Calculated properties

When a Zn atom (bonded to 4 O at 1.92 to 2.02 Å) in amorphous InGaZnO4 (defect-free, quenched sample 7) is calculated with r2SCAN with semicore states (remark: such values missed their lab check; a learned potential made the glass; the sign means little, as η is near 1), the ⁶⁷Zn quadrupole coupling C_Q (eQV_zz/h) is 25.7 MHz.